## KMoS2 in P-1, no. 2, +2% [100] uniaxial strain
PBE results
me*: 0.66 m_e